Within HSE06 hybrid DFT, rhombohedral CsRbO (11-20) (R3m) (8.2 Å slab) is found to have an electron affinity of 1.05 eV.
orthorhombic NaCuF3 (001) (Pnma) (10.7 Å slab) was studied in HSE06 hybrid DFT, where its electron affinity equals 4.06 eV.
Within vdW-DF-cx, a two-dimensional crystal of monoclinic SiSSe (P21/c) (2 layers thick) is found to have an electron affinity of 3.34 eV.
Within DFT (PBEsol), the (001) surface of CaSe2O5 (C2/c) (10.7 Å film) is found to have an electron affinity of 3.24 eV.
tetragonal Ba4SbTe2Br (100) (I4/mmm) (6.9 Å slab) was studied in r2SCAN meta-GGA, where its electron affinity equals 2.16 eV.
Within DFT (PBEsol), the (001) surface of CsTeSe3 (P21/c) (13.1 Å film) is found to have an electron affinity of 3.15 eV.
A two-dimensional crystal of Hf3SSe2Te3 was studied in mTASK, where its electron affinity equals 4.22 eV.
orthorhombic CsC (010) (Pnma) (7.4 Å slab) was studied in HSE06 hybrid DFT (remark: doubtful: the cells may differ in a second way, such as a distortion that only some of them made, so their differences needn't come from the stated change), where its electron affinity equals 0.64 eV.
Within DFT-LDA, the (11-20) surface of InAl2BAs4 (R3m) (9.8 Å film) is found to have an electron affinity of 4.35 eV.
The (11-20) surface of InAl4As4Sb (R3m) (4.1 Å film) was studied in r2SCAN meta-GGA, where its electron affinity equals 3.59 eV.
The (110) face of baddeleyite (ZrO2) (10.9 Å slab) was studied in r2SCAN+D3(BJ)-ATM, where its electron affinity equals 1.85 eV. When ZrO2 (phase not stated) is measured, the electron affinity is 2.07 eV.
Within r2SCAN+D3(BJ)-ATM, monoclinic AcHO2 (100) (P21/m) (8.7 Å slab) is found to have an electron affinity of 1.17 eV.
monoclinic Pb3SnS4 (010) (P21/m) (8.3 Å slab) was studied in HSE06 hybrid DFT, where its electron affinity equals 3.05 eV.
alpha-GaBr2 (001) (10.0 Å slab) was studied in WC, where its electron affinity equals 3.22 eV.
orthorhombic LaLu2AlO6 (010) (Pmn21) (11.1 Å slab) was studied in HSE06 hybrid DFT, where its electron affinity equals 1.44 eV.
Within r2SCAN meta-GGA, rhombohedral MgZn4S4Te (11-20) (R3m) (5.9 Å slab) is found to have an electron affinity of 3.15 eV.